{"compound": "GaAg2Ba4", "space_group": "R-3m", "system": "substitutional Cd on the Ag site, site fraction 1/8", "method": "r2SCAN+SOC", "remark": "doubtful: it includes the strain energy of another functional's geometry", "ΔE_sub [eV]": -0.18}
{"compound": "Ba3As2O2Se6", "space_group": "P-3m1", "method": "revTPSS", "electron effective mass m* [m₀]": 0.29}
{"compound": "Au7InGe2", "space_group": "I4/mmm", "system": "(100) slab, d_slab = 8.7 Å", "method": "optPBE-vdW", "remark": "doubtful: it includes the strain energy of another functional's geometry", "surface energy σ [J/m2]": 0.53}
{"compound": "Sn4Ir4In2Ca", "space_group": "I-42m", "system": "(001) slab, d_slab = 14.5 Å", "method": "DFT (r2SCAN)", "mean NN distance [Å]": 2.673, "separation of the film's two opposite outermost atomic planes [Å]": 13.77, "minimum atomic pair distance r_min [Å]": 2.549}
{"compound": "Tl2CoGeO6", "space_group": "R3", "system": "substitutional Si on the Tl site (site 2 of 2), site fraction 1/8", "method": "DFT-PBEsol", "average DOS within approximately ±0.4 eV of the Fermi level [states/eV per atom]": 0.327, "spin polarization near the Fermi level [%]": -87.42, "total magnetic moment per cell [μ_B]": 11.68, "largest atomic spin magnetic moment [μ_B]": 2.476}
{"compound": "Sn2GaMg9", "space_group": "P4/mmm", "method": "OFR2", "average DOS within approximately ±0.4 eV of the Fermi level [states/eV per atom]": 0.381}
{"compound": "Ni7Ti", "space_group": "P-6m2", "system": "neutral Ni monovacancy (site 2 of 3), periodic cell with 24 atoms", "method": "DFT (r2SCAN)", "mean outward relaxation of the nearest neighbours around the defect [Å]": -0.029, "maximum change in position of a host atom [Å]": 0.142}
{"compound": "ordered Hg0.4Zn0.6Se", "space_group": "Cm", "method": "DFT-PBEsol", "calculated occupied-unoccupied gap [eV]": 0.133}
{"compound": "scheelite-type strontium molybdate(VI)", "method": "hybrid DFT (HSE06)", "calculated widest band gap in the vicinity of the Fermi level [eV]": 5.413, "calculated occupied-unoccupied gap [eV]": 5.413}
{"compound": "Zr4N3", "space_group": "I4/mmm", "system": "(100) slab, d_slab = 11.4 Å", "method": "DFT (r2SCAN)", "average DOS within approximately ±0.2 eV of the Fermi level [states/eV per atom]": 0.468}
{"compound": "Sn5Se5S", "space_group": "C2/m", "system": "(100) slab, d_slab = 12.2 Å", "method": "HSE12s", "average DOS within approximately ±0.2 eV of the Fermi level [states/eV per atom]": 0.422}
{"compound": "Mg2ZnO3", "space_group": "Ama2", "system": "(010) surface, 4.0 Å film", "method": "DFT (LDA)", "remark": "doubtful: it includes the strain energy of another functional's geometry", "surface energy σ [J/m2]": 1.00}
{"compound": "Y4BSe2S", "space_group": "Cmmm", "method": "HSEsol", "calculated bandgap [eV]": 0.00}
{"compound": "SrPb3Ti4O12", "space_group": "Amm2", "system": "neutral Pb vacancy (site 1 of 3), 40-atom cell, from the pure elements", "method": "AM05", "remark": "doubtful: it includes the strain energy of another functional's geometry", "formation energy E_f [eV]": 4.29}
{"compound": "PdPt14Mn", "space_group": "P4/mmm", "system": "neutral Pt monovacancy (site 2 of 5), periodic cell with 32 atoms", "method": "DFT (r2SCAN)", "average DOS within approximately ±0.4 eV of the Fermi level [states/eV per atom]": 1.168, "spin polarization near the Fermi level [%]": -0.26, "largest atomic spin magnetic moment [μ_B]": 4.257}
{"compound": "HfSe3", "system": "neutral Se vacancy (4-fold site) in a sheet, 32-atom cell, Hf-rich", "method": "TM", "remark": "doubtful: it includes the strain energy of another functional's geometry", "formation energy E_f [eV]": 1.78}
{"compound": "Na2TlAs", "space_group": "P21/m", "method": "r2SCAN+D4", "electron effective mass m* [m₀]": 0.14}
{"compound": "β-technetium(III) chloride", "system": "freestanding sheet, 2 layers thick", "method": "TASK", "average DOS within approximately ±0.2 eV of the Fermi level [states/eV per atom]": 0.816}
{"compound": "MoV2HfO10", "space_group": "Pmn21", "system": "substitutional Sn on the vanadium site (site 2 of 2), site fraction 1/4", "method": "DFT (r2SCAN)", "total magnetic moment per cell [μ_B]": 1, "largest atomic spin magnetic moment [μ_B]": 0.597}
{"compound": "MgCaGe", "space_group": "Pnma", "system": "(100) slab, d_slab = 14.8 Å", "method": "HSE03+SOC", "calculated minimum direct band gap [eV]": 0.407}
{"compound": "RhZrBa2O6", "space_group": "Fm-3m", "system": "substitutional Sc on the Zr site, site fraction 1/4", "method": "hybrid DFT (HSE06)", "total magnetic moment per cell [μ_B]": 5, "largest atomic spin magnetic moment [μ_B]": 1.004}
{"compound": "ordered CdS0.75Se0.25", "space_group": "C2/m", "system": "substitutional Cl on the S site (site 2 of 2), site fraction 1/12", "method": "DFT-PBEsol", "average DOS within approximately ±0.4 eV of the Fermi level [states/eV per atom]": 0.071}
{"compound": "Sn2MnO2Cl2", "space_group": "C2/m", "system": "freestanding sheet, thickness 1 layer", "method": "PBEsol+DMFT", "remark": "not the ground state", "highest long-lived on-site d-electron moment in the paramagnetic (PM) phase [μ_B]": 4.837, "largest instantaneous d-electron local moment [μ_B]": 4.854}
{"compound": "Zr2ZnN", "space_group": "R-3m", "system": "(11-20) surface, 4.9 Å film", "method": "hybrid DFT (HSE06)", "remark": "doubtful: it includes the strain energy of another functional's geometry", "surface energy σ [J/m2]": 1.87}